First-principles data

compound & space group & theory & density of states within about 0.2 eV of the Fermi energy [states/eV per atom] & average electron speed at the Fermi level [10⁵ m/s] \\
\hline
Au2ClBr & R-3m & r²SCAN+SOC & 0.259 & 3.819 \\